Simulation summary

Co2S2SeSn in C2/m, No. 12 by AM05 → theoretical band gap 0.00 eV
AsBeNa in P63/mmc, No. 194, +2% biaxial strain parallel to (10-10) by r2SCAN → lowest optical phonon at the zone centre (negative if imaginary) 61.78 cm⁻¹, mean electronic relative permittivity 7.034, long-wavelength refractive index (mean over directions) 2.652